DFT (r2SCAN) predicts that vacancy-assisted Na migration in orthorhombic MoN (space group Pnma) (on Mo's site, paired with a vacancy of Mo, axes b < c < a) (remark: a structure wasn't relaxed in its final electronic state) has a Bader charge of Na (in the lowest state) of 0.82 e, a magnetic moment of Na (in the lowest state) of 0 μB, a relaxation volume (in the lowest state) of -3.1 Å³, a shortest Na-N distance (in the lowest state) of 2.21 Å and a shortest Na-Mo distance (in the lowest state) of 2.78 Å.
DFT (r2SCAN) predicts that diffusion of interstitial Na in cubic TiC (space group Fm-3m) has a Bader charge of Na (at the transition state) of 0.71 e, a magnetic moment of Na (at the transition state) of 0 μB, a relaxation volume (at the transition state) of 19.3 Å³, a shortest Na-C distance (at the transition state) of 1.96 Å and a shortest Na-Ti distance (at the transition state) of 2.13 Å.
DFT (r2SCAN) gives a Na interstitial in hexagonal NbN (space group P-6m2) (remark: a structure wasn't relaxed in its final electronic state) a Bader charge of Na of 0.68 e, a magnetic moment of Na of 0 μB, a relaxation volume of 14.0 Å³, a shortest Na-N distance of 1.91 Å and a shortest Na-Nb distance of 2.35 Å.
DFT (r2SCAN) gives Na_i in amorphous Ru80P20 (relaxed from the largest voids, mean over sites) (remark: a learned potential made the glass) a Bader charge of Na (at rest) of 0.76 e, a Bader volume of Na (at rest) of 6.5 Å³, a magnetic moment of Na (at rest) of 0 μB and a distance from Na to its nearest atom (at rest) of 2.57 Å.